GLLB-SC run on WMoTe4 in #187 finished: me* = 0.47 m0
DFT-PBE run on calcite CaCO3 in R-3c, -0.8% biaxial strain in the (0001) plane (remark: doubtful) finished: me* = 2.19 m0